Simulation summary

crystal	space group	theory	result
Sr2CaF6	Immm	r2SCAN	hole effective mass along the b axis 1.8 m_e; hole effective mass along the a axis 5.7 m_e; m*h,∥c 6.3 m_e
hexagonal Rb₂Se₂	P6̄2m, hexagonal	r2SCAN+rVV10	mh (∥ ab) 8.1 m_e; m*h,∥c 1.1 m_e
CoFeAlSe4	P4122	r2SCAN	mh (∥ ab) 4.5 m_e; m*h,∥c 9.5 m_e
monoclinic NaTl₂ScCl₆	P2₁/c, monoclinic	r2SCAN+rVV10	hole eff. mass (6° from ab-plane normal) 1.3 m_e; hole effective mass along the b axis 2.0 m_e; hole effective mass mh* at 6° from [100] 3.5 m_e
C8N4S3	P21/c	r2SCAN+rVV10	hole eff. mass (5° from ab-plane normal) 2.4 m_e; hole effective mass mh* at 5° from [100] 3.4 m_e; hole effective mass along the b axis 3.7 m_e
rhombohedral Ba₂PAt	R3̄m, rhombohedral	r2SCAN+rVV10	mh (∥ ab) 5.8 m_e; m*h,∥c 13 m_e
CdScIO6	P-31c	r2SCAN	mh (∥ ab) 2.8 m_e; m*h,∥c 4.3 m_e
triclinic Li₆V₂O₇	P1̄, triclinic	r2SCAN+U	hole eff. mass (6° from [11̄0]) 21 m_e; hole eff. mass (6° from [110]) 30 m_e
orthorhombic HfO₂	Pbcn, orthorhombic	r2SCAN	hole effective mass along the b axis 2.0 m_e; hole effective mass along the a axis 3.6 m_e; m*h,∥c 7.9 m_e
monoclinic Ba₆SbP₃	P2₁/m, monoclinic	r2SCAN+rVV10	hole effective mass along the b axis 0.22 m_e; hole eff. mass (17° from ab-plane normal) 1.8 m_e; hole effective mass mh* at 17° from [100] 2.8 m_e
K2ScHCl6	C2/m	r2SCAN+rVV10	hole eff. mass (9° from ab-plane normal) 0.66 m_e; hole effective mass mh* at 9° from [100] 1.6 m_e
trigonal Cs₂LiIrH₆	P3̄m1, trigonal	r2SCAN	mh (∥ ab) 16 m_e; m*h,∥c 27 m_e
RbGd(SO4)2	P2/c	r2SCAN	hole effective mass at 3° from the c axis 9.7 m_e; hole effective mass along the b axis 31 m_e
orthorhombic NaIn₂F₇	Cmmm, orthorhombic	r2SCAN	hole effective mass along the a axis 1.9 m_e; hole effective mass along the b axis 26 m_e
C3H3O3N3	C2/c	r2SCAN+rVV10	hole effective mass along the b axis 3.1 m_e; [101] hole mass 4.0 m_e
monoclinic LaCoB₅O₁₀	P2₁/c, monoclinic	r2SCAN+U	hole effective mass along the b axis 16 m_e; hole effective mass at 10° from the c axis 31 m_e
trigonal RbBiVI₆	P312, trigonal	r2SCAN+U+rVV10	mh (∥ ab) 10 m_e; m*h,∥c 26 m_e
langasite-type Sr₃Ga₃TaSi₂O₁₄	-	r2SCAN	mh (∥ ab) 20 m_e; m*h,∥c 2.3 m_e
rhombohedral CsBiS₂	R3̄m, rhombohedral	r2SCAN+rVV10	mh (∥ ab) 0.90 m_e; m*h,∥c 1.8 m_e
orthorhombic CaCuO₂	Cmmm, orthorhombic	r2SCAN	hole effective mass along the a axis 0.61 m_e; hole effective mass along the b axis 1.3 m_e
orthorhombic Sr₃B₂N₄	P2₁2₁2₁, orthorhombic	r2SCAN	hole effective mass along the a axis 6.2 m_e; hole effective mass along the b axis 7.4 m_e; m*h,∥c 18 m_e
trigonal CsLiPtBr₆	P312, trigonal	r2SCAN+rVV10	mh (∥ ab) 7.4 m_e; m*h,∥c 12 m_e
NaPu(PO4)2	C2/m	r2SCAN	hole effective mass along the b axis 1.9 m_e; hole eff. mass (22° from ab-plane normal) 2.9 m_e; hole eff. mass (19° from [101̄]) 42 m_e
RbBe2B2O4(BO3)	Pmn21	r2SCAN	hole effective mass along the a axis 7.1 m_e; m*h,∥c 40 m_e